First-principles data

According to PBEsol, ZnCdSiGeO6 [R3, #146] has an enthalpy of formation of -1.79 eV/atom.